Computed values

DFT-r2SCAN predicts that V11Cr (space group Cmmm) has a cell length a of 4.139 angstrom, a length of lattice vector b of 12.77 angstrom, a lattice parameter c of 5.953 angstrom, a density of 6.466 g/cm³ and a ⟨d_NN⟩ of 2.542 angstrom.